First-principles data

Task: estimate the rVV10 result for GeMnSe4 (C2/m).
Answer: total magnetic moment per atom 0.4 μ_B/atom

Task: estimate the HSE06 result for Cl2Cr2OTe (Pmmn) (under an applied pressure of 1 GPa).
Answer: total magnetic moment per atom 1.1 μ_B/atom

Q: What does PBEsol give for SrCuO2 (Cmcm) (+1% uniaxial strain along [010])?
A: The total magnetic moment per atom is 0.0 μ_B/atom.

Task: estimate the HSE06 result for CdCl6CrTl (P312).
Answer: total magnetic moment per atom 0.3 μ_B/atom

Q: What does PBEsol give for Pd2Si2U (I4/mmm) (ε_biax = +3.6% in the (001) plane)?
A: The total magnetic moment per atom is 0.0 μ_B/atom.

Q: What does r2SCAN give for BFe5Ge2 (I4/mcm) (ε_biax = +2% in the (100) plane)?
A: The total magnetic moment per atom is 1.4 μ_B/atom.

Q: What does rev-vdW-DF2 give for ClHoS (Pmmn)?
A: The total magnetic moment per atom is 1.3 μ_B/atom.

Task: estimate the PBEsol result for CuF6InRb (P-31m).
Answer: total magnetic moment per atom 0.1 μ_B/atom